First-principles data

GaN, Be_Ga-P_N complex, charge +1, C1 symmetry, local vibrational mode: the 6th highest of 8, in a phonon gap
functional: r2SCAN
vibration angle of the defect's Be atom with respect to the c-axis: 78 deg